Relaxed structures from a DFT study of the reaction Si3H8* → SiH3SiH2SiH2* + H* on Si-terminated tetragonal MoSi2(112) precovered with 5.6 I per nm²

They can include metastable forms and reference structures, such as a clean host or a free molecule. Learned potentials proposed many of the starting structures, and made any amorphous part.

A slab (I7Mo24Si60), relaxed in rev-vdW-DF2 with the first 48 atoms held:
91
Lattice="12.8556 0 0 -3.222 9.6417 0 0 0 30" pbc="T T F"
Si 3.178 3.18 6
Si 9.606 3.18 6
Si -0.039 6.394 6
Si 6.389 6.394 6
Si 3.172 9.608 6
Si 9.6 9.608 6
Si 5.609 2.397 6.673
Si 12.036 2.397 6.673
Si 2.392 5.611 6.673
Si 8.82 5.611 6.673
Si -0.825 8.825 6.673
Si 5.603 8.825 6.673
Mo 1.581 1.583 7.321
Mo 8.009 1.583 7.321
Mo 4.793 4.797 7.321
Mo 11.22 4.797 7.321
Mo 1.576 8.011 7.321
Mo 8.004 8.011 7.321
Si 3.982 0.769 7.968
Si 10.41 0.769 7.968
Si 0.765 3.983 7.968
Si 7.193 3.983 7.968
Si 3.977 7.197 7.968
Si 10.404 7.197 7.968
Si 3.196 3.199 8.641
Si 9.624 3.199 8.641
Si -0.02 6.413 8.641
Si 6.407 6.413 8.641
Si 3.191 9.627 8.641
Si 9.619 9.627 8.641
Mo 5.597 2.385 9.289
Mo 12.024 2.385 9.289
Mo 2.38 5.599 9.289
Mo 8.808 5.599 9.289
Mo -0.836 8.813 9.289
Mo 5.591 8.813 9.289
Si 1.57 1.571 9.937
Si 7.997 1.571 9.937
Si 4.781 4.785 9.937
Si 11.209 4.785 9.937
Si 1.564 7.999 9.937
Si 7.992 7.999 9.937
Si 4 0.787 10.609
Si 10.428 0.787 10.609
Si 0.784 4.001 10.609
Si 7.212 4.001 10.609
Si 3.995 7.215 10.609
Si 10.423 7.215 10.609
Mo 3.184 9.619 11.236
Mo 9.618 9.632 11.247
Mo 3.19 3.198 11.276
Mo 9.606 3.2 11.27
Mo 0 6.398 11.29
Mo 6.404 6.381 11.25
Si -0.806 2.408 11.863
Si 5.557 2.413 11.86
Si 2.375 5.625 11.92
Si 8.817 5.606 11.864
Si -0.819 8.824 11.864
Si 5.577 8.839 11.882
Si 8.106 1.533 12.636
Si 4.881 4.769 12.594
Si 1.563 1.579 12.671
Si 7.992 7.997 12.731
Si 1.648 8.051 12.659
Si 11.232 4.788 12.769
Mo 3.986 0.773 13.149
Mo 10.464 0.789 13.122
Mo 10.404 7.231 13.101
Mo 0.801 3.968 13.217
Mo 4.062 7.232 13.164
Mo 7.252 4.037 13.255
Si 6.44 6.368 13.812
Si -0.155 6.675 13.801
Si 9.577 9.565 13.829
Si 3.13 2.977 13.943
Si 9.663 3.126 13.855
Si 6.172 1.728 14.065
Si 3.063 5.288 14.3
Si -0.734 2.297 14.472
Si 9.156 5.515 14.461
Si 6.003 8.657 14.484
Si -0.973 9.07 14.503
Si 2.931 9.072 14.504
I 0.735 5.289 15.861
I 6.456 3.387 16.01
I 6.387 8.371 16.944
I 11.916 2.184 16.976
I 9.386 5.535 16.953
I 2.524 8.893 16.97
I -1.287 9.009 16.985
